{"formula": "Cu2PbTl2Br6", "sg": "C2/m, #12", "xc": "r2SCAN+rVV10", "number of electrons in occupied 3d states per Cu atom": 9.8, "Cu 3d-band center vs. VBM (occupied states) [eV]": -1.00, "number of electrons in occupied 4p states per Br atom": 5.4, "Br 4p-band center vs. VBM (occupied states) [eV]": -3.03}
{"formula": "PuK6O6", "sg": "R-3, #148", "xc": "r2SCAN+U", "absolute value of the nuclear quadrupole coupling constant of oxygen [MHz]": 2.70, "highest O NQR frequency [MHz]": 0.765}
{"formula": "Mo3Al4Ge2", "sg": "C2", "xc": "r²SCAN", "molybdenum 4d density of states at the Fermi energy per eV per molybdenum atom": 0.79, "aluminum 3p density of states at the Fermi energy per eV per aluminum atom": 0.083, "germanium 4s density of states at the Fermi energy per eV per germanium atom": 0.015, "germanium 4p density of states at the Fermi energy per eV per germanium atom": 0.056}
{"formula": "Th2AgLi3Te6", "sg": "C2/m, #12", "xc": "r2SCAN+rVV10", "mean Bader effective charge QB of Li [e]": 0.90, "mean Bader effective charge QB of Ag [e]": 0.30, "mean Bader effective charge QB of Th [e]": 2.05, "mean Bader effective charge QB of Te [e]": -1.18}
{"formula": "Ga2RuCa6", "sg": "P-62m, #189", "xc": "r²SCAN", "formation energy per atom [eV/atom]": -0.19}
{"formula": "InCo13La6", "sg": "I4/mcm, #140", "xc": "r²SCAN", "cell volume per atom [Å3/atom]": 19.1}
{"formula": "HfFe3Zn9", "sg": "C2/m", "xc": "r²SCAN", "mean Bader effective charge QB of Hf [e]": 1.55, "mean Bader effective charge QB of Fe [e]": -0.06, "mean Bader effective charge QB of Zn [e]": -0.15}
{"formula": "Ru2CoW", "sg": "P4/mmm, #123", "xc": "r²SCAN", "Co-site μ_spin magnitude (incl. SOC) [Bohr magnetons]": 1.02}